Computed values

HSE predicts that monoclinic SrBr2·2H2O (space group No. 12) has a calculated smallest direct band-gap energy Eg,dir of 5.75 eV and a calculated E_gap with SO coupling of 5.67 eV.